Al2As2InSb (#119), Ge replacing As (GeAs), 1 out of 10 | HSE06 | calculated largest Eg near the Fermi energy 1.263 eV | calculated energy of the lowest unoccupied state relative to the highest occupied state 0.000 eV
Cl4In2RbTl (#10), Cs replacing Rb (CsRb), 1 out of 4 | PET-OMAD-S (machine-learned potential) | substitutional energy -0.1 eV
Hf2Zr2Co2In5 (P2/m), neutral Co-on-Zr antisite, 33-atom cell | HSE12 | density of states within about 0.4 eV of the Fermi energy 0.321 states/eV per atom | spin polarization near the Fermi level 20.84 % | net magnetic moment of the simulation cell (spin only) 9.268 μB | max. atomic spin moment ms 2.464 μB
AlAsB2P2 (#36), neutral P-site vacancy (VP) (next to 2 B), 72-atom cell, chemical potentials of the pure elements | PBEsol (remark: doubtful: it relaxed to a cell whose proportions differ from the given one's by over 8%) | formation energy E_f 2.6 eV
Cs2PbCl2At2 (I4/mmm), (100) surface, 11.3 Å film | r2SCAN | γ_surf 0.1 J m-2
MoSSe (#58), 2D sheet, layer number N = 1 | MVS | ionization potential (IP) 6.0 eV
AuInTe2 (I-42m), (001) surface, 13.8 Å film | HSEsol | calculated lowest direct band-gap energy E_dir 2.107 eV
GeLi2S4Sn (#8), Ga replacing Ge (GaGe), 1 out of 4 | MACE-MPA-0 (machine-learned potential) | substitutional energy -0.5 eV